Calculated properties

formula & symmetry & system & lab value & theory & remark & result \\
\hline
titanium hafnium silicide (TiHfSi$_4$) & F222, No. 22 & - & - & DFT (r2SCAN) & - & average DOS within approximately ±0.2 eV of the Fermi level 0.322 states/eV per atom \\
K$_4$PCl & R$\bar{3}$m, No. 166 & - & - & PW91 & doubtful & average DOS within approximately ±0.2 eV of the Fermi level 0.108 states/eV per atom \\
CaNi2 & Fd-3m & on the lattice of CaPd2 & - & DFT (r2SCAN) & - & average DOS within approximately ±0.2 eV of the Fermi level 0.912 states/eV per atom; spin polarization near the Fermi level -48.99 %; G$_H$ 21.49 GPa; isotropic Young's modulus in the Voigt–Reuss–Hill (VRH) scheme 52.17 GPa; C$_{11}$ 55.64 GPa; C$_{12}$ 17.74 GPa \\
VWSi4 & C2/m & +3% uniaxial strain along [010] & - & DFT-LDA & - & average DOS within approximately ±0.2 eV of the Fermi level 0.329 states/eV per atom \\
AuAgCd2 & Fm-3m & - & - & RPBE & - & average DOS within approximately ±0.2 eV of the Fermi level 0.257 states/eV per atom; mean Fermi speed 14.33 10⁵ m/s \\
palladium selenide (Pd$_4$Se) & P$\bar{4}$2$_1$c, No. 114 & (001) biaxial strain, ε = -0.5% & - & DFT (PBEsol) & - & average DOS within approximately ±0.2 eV of the Fermi level 0.455 states/eV per atom; E$_{strain}$ 0.395 meV per atom; average in-plane stress (tensile positive) -0.724 GPa \\
IrCuAl & P3m1 & - & - & DFT (r2SCAN) & - & average DOS within approximately ±0.2 eV of the Fermi level 0.406 states/eV per atom; mean Fermi speed 6.020 10⁵ m/s \\
Si$_4$C$_3$Ge & P3m1, No. 156 & - & - & DFT (r2SCAN) & - & average DOS within approximately ±0.2 eV of the Fermi level 0.192 states/eV per atom \\
ZrReS$_2$Te$_2$ & P$\bar{6}$m2, No. 187 & under 1.5 GPa pressure & - & r2SCAN+rVV10 & - & average DOS within approximately ±0.2 eV of the Fermi level 0.900 states/eV per atom \\
palladium & Fm$\bar{3}$m, No. 225 & - & shear modulus 48 GPa (fcc, 293 K), Young's modulus 117 GPa (fcc), C11 227.1 GPa (fcc, 298 K), C12 176.1 GPa (fcc) & DFT (PBEsol) & - & average DOS within approximately ±0.2 eV of the Fermi level 2.122 states/eV per atom; mean Fermi speed 2.970 10⁵ m/s; G$_H$ 53.89 GPa; isotropic Young's modulus in the Voigt–Reuss–Hill (VRH) scheme 148.7 GPa; C$_{11}$ 247.0 GPa; C$_{12}$ 184.7 GPa \\
cubic perovskite CaMoO$_3$ & Pm$\bar{3}$m, No. 221 & under 6 GPa pressure & - & DFT (PBE) & - & average DOS within approximately ±0.2 eV of the Fermi level 0.353 states/eV per atom \\
vanadium manganese boride (VMnB$_4$) & Pmmm, No. 47 & (100) biaxial strain, ε = +1.2% & - & DFT (PBE) & - & average DOS within approximately ±0.2 eV of the Fermi level 0.438 states/eV per atom; spin polarization near the Fermi level 10.51 %; highest spin magnetic moment among all atomic sites 1.748 Bohr magnetons; E$_{strain}$ 3.938 meV per atom; average in-plane stress (tensile positive) 6.920 GPa \\